Calculated properties

[r2SCAN on a learned potential's geometries] added boron atom in amorphous WSi2, average over simulation cells (remark: a learned potential made the glass; too high, as those sites weren't relaxed in DFT): median energy of its other sites above the most stable = 1.71 eV